Crystal	Case	Functional	Remark	Thermochemical threshold E_th(0 K) [eV]
electron-impact fragmentation of W(PF3)4 gas into the positive ion W(PF3)3⁺ and the negative ion PF3⁻	-	B2GP-PLYP-D3(BJ)//ωB97X-D3(BJ)	not checked against measurements	10.60
fragmentation of an isolated MgCl(NiPr2) molecule into MgCl⁻ and NiPr2 upon electron attachment	-	PBE0-D3(BJ)//ωB97X-D3(BJ)	not checked against measurements	1.38
gas-phase ion-pair formation e⁻ + AsCl2(SMe) → AsCl2⁻ + SMe⁺ (rearranged) + e⁻	-	ωB97M-V//ωB97X-D3(BJ)	not checked against measurements; a ground state's spin is unsure	8.55
Ge(GeH3)Cl2⁻ + Cl dissociation channel of electron attachment to an isolated Ge(GeH3)Cl3 molecule	-	CCSD(T)//ωB97X-D3(BJ)	not checked against measurements	0.78
the gas-phase ion-pair formation e⁻ + CrO2(OH)(OiPr) → CrO2(OH)⁻ + OiPr⁺ (rearranged) + e⁻	-	B2GP-PLYP-D3(BJ)//ωB97X-D3(BJ)	not checked against measurements; the double hybrid and the other functionals disagree	7.79
gas-phase ion-pair formation e⁻ + CrCp(OH) → Cr(OH)⁺ + Cp⁻ + e⁻	-	PBE0-D3(BJ)//ωB97X-D3(BJ)	not checked against measurements	9.11
gas-phase dissociative ionization e⁻ + BMe2(OPh) → BMe2 + OPh⁺ + 2 e⁻	-	r2SCAN-D4//ωB97X-D3(BJ)	not checked against measurements	13.48
gas-phase dissociative ionization e⁻ + Zr(SiH3)(NMe2)3 → Zr(NMe2)3⁺ + SiH3 + 2 e⁻	-	ωB97M-V//ωB97X-D3(BJ)	not checked against measurements	8.09
gas-phase dissociative electron attachment e⁻ + TaEtCl4 → TaCl4 + C2H5⁻	-	CCSD(T)//ωB97X-D3(BJ)	not checked against measurements	2.48
gas-phase ion-pair formation e⁻ + TeMe(OtBu) → Te(OtBu)⁺ + CH3⁻ + e⁻	-	B2GP-PLYP-D3(BJ)//ωB97X-D3(BJ)	not checked against measurements	10.05
gas-phase dissociative electron attachment e⁻ + Nb(SiMe3)Cl4 → Nb(SiMe3)Cl3⁻ + Cl	-	PBE0-D3(BJ)//ωB97X-D3(BJ)	not checked against measurements	1.08
gas-phase dissociative electron attachment e⁻ + NbPhCl4 → NbPhCl3 + Cl⁻	-	ωB97M-V//ωB97X-D3(BJ)	not checked against measurements	-0.59
gas-phase dissociative electron attachment e⁻ + Fe(cod) → Fe⁻ + cod	cod: 1,5-cyclooctadiene	PBE0-D3(BJ)//ωB97X-D3(BJ)	not checked against measurements	0.85
gas-phase ion-pair formation e⁻ + CrCp(CO)2(NO) → CrCp(CO)2⁺ + NO⁻ + e⁻	-	r2SCAN-D4//ωB97X-D3(BJ)	not checked against measurements; the double hybrid and the other functionals disagree	9.78
the gas-phase dissociative ionization e⁻ + AsH(NEtMe)2 → AsH(NEtMe) + NEtMe⁺ (rearranged) + 2 e⁻	-	r2SCAN-D4//ωB97X-D3(BJ)	not checked against measurements	7.34
OAc⁻ formation from La(OAc)3 by gas-phase DEA with loss of neutral La(OAc)2	-	r2SCAN-D4//ωB97X-D3(BJ)	not checked against measurements	2.67
gas-phase dissociative ionization e⁻ + PtCl2(cod) → PtCl2 + cod⁺ + 2 e⁻	cod: 1,5-cyclooctadiene	PBE0-D3(BJ)//ωB97X-D3(BJ)	not checked against measurements	11.77
gas-phase dissociative ionization e⁻ + Ge(NMe2)4 → Ge(NMe2)3 + NMe2⁺ (rearranged) + 2 e⁻	-	r2SCAN-D4//ωB97X-D3(BJ)	not checked against measurements	8.65
gas-phase dissociative electron attachment e⁻ + Sn(OH)(iPr-amd) → Sn(iPr-amd) + OH⁻	iPr-amd: N,N'-diisopropylacetamidinato	r2SCAN-D4//ωB97X-D3(BJ)	not checked against measurements	2.21
gas-phase dissociative ionization e⁻ + SiCl2(NMe2)2 → SiCl2(NMe2) + NMe2⁺ (rearranged) + 2 e⁻	-	B2GP-PLYP-D3(BJ)//ωB97X-D3(BJ)	not checked against measurements	9.90
the gas-phase dissociative ionization e⁻ + YH(tBu)2 → YH(tBu) + tBu⁺ + 2 e⁻	-	B2GP-PLYP-D3(BJ)//ωB97X-D3(BJ)	not checked against measurements	9.23
gas-phase ion-pair formation e⁻ + Mo(NtBu)2(NMe2)2 → Mo(NtBu)2(NMe2)⁻ + NMe2⁺ (rearranged) + e⁻	-	r2SCAN-D4//ωB97X-D3(BJ)	not checked against measurements	8.09
gas-phase dissociative ionization e⁻ + HfEt(NMe2) → HfEt + NMe2⁺ (rearranged) + 2 e⁻	-	CCSD(T)//ωB97X-D3(BJ)	not checked against measurements; the spin-orbit correction may lower a closed shell slightly too much	9.86
the gas-phase dissociative ionization e⁻ + MgCpCl → MgCp⁺ + Cl + 2 e⁻	-	r2SCAN-D4//ωB97X-D3(BJ)	not checked against measurements	11.46